DFT results

At the HSE06 at r2SCAN's lattice level, Al on Y's site next to interstitial O in cubic Y2O3 (Ia-3) (charge 0, C1 symmetry) shows an O–O bond length at the defect of 1.451 Å and a mean Al–O distance (defect Al to 2 O neighbours) of 1.856 Å.